HSE06 gives Ba4Ce3HfO12 (#167) a theoretical E_gap of 4.37 eV. r2SCAN gives KTi5Se8 (#12) (remark: the magnetic order is undecided) a net magnetization of 0.00 Bohr magnetons per atom. r²SCAN+U+rVV10 predicts that the (310) facet of Cu3O4 (#12) has a surface energy γ of 0.77 J m-2. a learned potential, harmonic, on a structure that the potential relaxed and DFT didn't predicts that Lu3Pd2 (Pmmm) has a lowest zone-center optical phonon frequency (MLIP, imaginary shown as negative) of 2 cm⁻¹, a highest zone-centre mode wavenumber from an ML force field neglecting LO/TO splitting of 140 cm⁻¹, a lowest cell-doubling zone-boundary phonon frequency (MLIP, imaginary modes shown as negative) of -28 cm⁻¹, a frequency of the most unstable phonon mode with a machine-learned interatomic potential (negative, or 0 if all modes are stable) of -28 cm⁻¹ and a MLIP maximum phonon frequency of 144 cm⁻¹. LDA predicts that the (001) facet of Ta6Ga2Ge9As (#5) has a surface energy γ of 1.65 J m-2. HSE06 predicts that CsLaF4 (Pnma) has a theoretical E_gap of 8.81 eV. r2SCAN predicts that Ba4GeO3 (#11) has an E_f of -2.19 eV per atom. r²SCAN+rVV10 gives MgWN2 (#166) an E_f of -0.84 eV per atom. r2SCAN gives Mo26Sb (#229) an E_f of 0.02 eV per atom. r2SCAN predicts that BaMg3Sb3 (P63/mmc) has a crystal density of 4.10 g/cm³, an energy relative to the most stable decomposition products of 161 meV atom⁻¹, an atomization energy per atom of 2.77 eV per atom and a D(E_F) of 0.73 per eV per atom. r2SCAN predicts that KSc4GeAs2Te2 (#166) has a shear modulus G of 29 GPa and an E-modulus of 75 GPa. HSE06 predicts that MnGaO3 (Ibca) has a theoretical E_gap of 3.23 eV.